Q: What does r²SCAN give for La₅NSe₄ in I4/m, no. 87?
A: The volume is 26.5 Å³/atom.

Task: estimate the r²SCAN result for FeNiSi₄ in P4/mmm, no. 123.
Answer: volume 12.6 Å³/atom

Task: estimate the r2SCAN+rVV10 result for the Au₃TaTe₄(110) surface in P-43m, no. 215.
Answer: surface energy 0.55 J/m2

Q: What does HSE give for apatite-type Ba₅(AsO₄)₃F?
A: The calculated least direct gap is 6.21 eV.